* orthorhombic FeCoAs₂ (Pmn2₁, orthorhombic), (010) facet, 15.6 Å film: GGA-PBE (remark: doubtful) computed E_gap 0.00 eV
* orthorhombic TiNbMo₂ (Imm2, orthorhombic), (010) facet, 8.8 Å film: r2SCAN+rVV10 (remark: doubtful: it includes the strain energy of another functional's geometry) surface formation energy 2.82 J/m2